r2SCAN + Boltzmann transport with a constant mean free path run on Ca5Ir (Pnma), r2SCAN structure, axes c < a < b (remark: this method missed its lab check) finished: ordinary weak-field Hall coefficient at 295 K (negative if electron-like) (field along a) = -8.45 ×10⁻¹⁰ m³/C, ordinary weak-field Hall coefficient at 295 K (negative if electron-like) (field along b) = -5.85 ×10⁻¹⁰ m³/C, ordinary weak-field Hall coefficient at 295 K (negative if electron-like) (field along c) = -6.04 ×10⁻¹⁰ m³/C, ordinary weak-field Hall coefficient at 295 K (negative if electron-like) (averaged over directions) = -6.78 ×10⁻¹⁰ m³/C
a collision-limit estimate on ωB97M(2)//PBE0-D3(BJ) run on gas-phase reaction Rh(EtCp)(chd) → Rh(chd) + EtCp, chd: 1,3-cyclohexadiene (remark: not checked against measurements; far from the other functionals; a structure keeps a stray imaginary mode) finished: log10 of an upper bound on the high-pressure rate constant in s⁻¹ (200 °C) = -32.5, log10 of an upper bound on the high-pressure rate constant in s⁻¹ (300 °C) = -23.1, log10 of an upper bound on the high-pressure rate constant in s⁻¹ (400 °C) = -16.5